| Compound | Space group | Case | Functional | Remark | Result |
|---|---|---|---|---|---|
| GeO2 (germanium dioxide) | Pna2_1 | -0.5% uniaxial strain parallel to [100] | r²SCAN | doubtful: two programs disagree under PBEsol | mean nearest-neighbour distance 1.741 Å; d_min(O–first shell) 1.741 Å; longest O bond length in the first coordination shell 1.748 Å |
| RbKNaRhH6 | P3m1 | - | MS1 | - | electron effective mass m* 0.90 m₀ |
| Sc2GaN3 | P3m1 | - | HISS | - | calculated band-gap energy 4.25 eV |
| Ti2AlC | R-3m | - | PBEsol | - | mean atomic volume 13.7 Å³ per atom |
| GaAl3Sb4 | R3m | - | PET-MAD-S 1.6 (machine-learned potential) | - | mean atomic volume 29.4 Å³ per atom |
| LaYCu2Se4 | P-3m1 | - | r²SCAN | - | enthalpy of formation -1.32 eV atom⁻¹ |
| RbLi2CuSe2 | I4mm | - | PBEsol+D3 | - | enthalpy of formation -0.92 eV atom⁻¹ |
| Ta2WNb3 | Amm2 | - | PBEsol | - | enthalpy of formation -0.02 eV atom⁻¹ |
| ZrCoZn | Imma | - | PET-OMat-S (machine-learned potential) | - | G_VRH 58.74 GPa; Young's modulus E in the Hill approximation 152.6 GPa; Poisson's ratio (Voigt–Reuss–Hill average) 0.299; longitudinal wave velocity of the polycrystalline aggregate 5.095 km s⁻¹; polycrystalline shear wave velocity 2.731 km s⁻¹; Debye characteristic temperature from elastic data 367.0 K |
| ordered Cd0.75Zn0.25O | P-43m | biaxial ε∥ = +1%, (110) plane | vdW-DF3-opt1 | - | mean atomic volume 15.2 Å³ per atom |
| epsilon-InSe | P-6m2 | +1% uniaxial strain along [11-20] | r2SCAN+D3(BJ) | - | strain energy per atom 0.541 meV/atom; uniaxial stress σ (positive in tension) 0.582 GPa |
| SrSi4O9 | C2 | - | vdW-DF2 | - | calculated band-gap energy 4.28 eV |
| B4Sb3As | P-43m | - | PBEsol | - | mean atomic volume 16.8 Å³ per atom |
| Na2SrI4 | C2/m | - | SCAN | - | calculated band-gap energy 4.16 eV |
| ordered Sr0.5Ca0.5YAu2Zn2 | C2/m | biaxial ε∥ = -2.4%, (001) plane | HSE06 | - | calculated band-gap energy 0.00 eV |
| WTi3N4 | Cmm2 | - | r²SCAN | doubtful | λep 0.316; 300 K electron mean free path 4.949 nm |
| ZrWN | Imma | - | PBEsol | - | enthalpy of formation -0.78 eV atom⁻¹ |
| RhCu5 | Cmmm | - | HSE06 | - | near-Fermi-level density of states (DOS, window half-width ≈ 0.2 eV) 0.273 states/eV per atom; G_VRH 46.88 GPa; Young's modulus E in the Hill approximation 127.3 GPa; Poisson's ratio (Voigt–Reuss–Hill average) 0.357; longitudinal wave velocity of the polycrystalline aggregate 4.720 km s⁻¹; polycrystalline shear wave velocity 2.224 km s⁻¹ |
| Ti5TaSb2 | P-4m2 | - | HSE06 | - | near-Fermi-level density of states (DOS, window half-width ≈ 0.2 eV) 1.182 states/eV per atom |
| LiSrP | P-6m2 | - | TASK | - | calculated minimum direct energy gap 2.416 eV |
| Cd3PFI2 | Pm | - | PBEsol | - | calculated band-gap energy 0.69 eV |
| InHAt2 | P6_3/mmc | - | rVV10 | - | theoretical density 7.647 g cm⁻³; mean nearest-neighbour distance 2.895 Å; cell length a 3.783 Å; lattice parameter c 18.78 Å; ⟨dNN⟩ (In site, 3-fold coordination) 2.184 Å |
| LaTaGe | P4/nmm | in the LaZrGe lattice | PBEsol | - | ρph(300 K) in the ab plane 52.19 uOhm cm; phonon-limited resistivity along the c axis at 300 K 111.7 uOhm cm; λep 0.310; 300 K electron mean free path 4.650 nm |
| CaPdCu4 | F-43m | - | r²SCAN | - | near-Fermi-level density of states (DOS, window half-width ≈ 0.2 eV) 0.248 states/eV per atom |
| W3S8O | Cmmm | at p = 4 GPa | HSE06 | - | mean atomic volume 24.9 Å³ per atom |
| CdMg2S2Se | R3m | at p = 8 GPa | HISS | - | mean atomic volume 21.9 Å³ per atom |
| VNi | P2/m | - | LDA | - | calculated band-gap energy 0.00 eV |
| Ir3Rh | Pm-3m | - | HSE12s | - | lowest zone-center optical phonon frequency (negative if imaginary) 148.7 cm⁻¹ |
| ordered MnCo2Al1.5In1.5 | I4/mmm | - | HISS | - | calculated band-gap energy 0.00 eV |
| TiSiO4 (titanium orthosilicate) | I-4 | biaxial ε∥ = +3%, (001) plane | MACE-MPA-0 (machine-learned potential) | - | strain energy per atom 1.864 meV/atom; average in-plane stress (tensile positive) 0.467 GPa |
| TaMo3 | P4/nmm | - | N12 | - | near-Fermi-level density of states (DOS, window half-width ≈ 0.2 eV) 0.439 states/eV per atom |
| Sn7Ge4Si | P3m1 | - | r²SCAN | - | cell length a 4.373 Å; lattice parameter c 21.52 Å; theoretical density 5.356 g cm⁻³; mean nearest-neighbour distance 2.660 Å; d_min(Sn–first shell) 2.615 Å; longest Sn bond length in the first coordination shell 2.810 Å |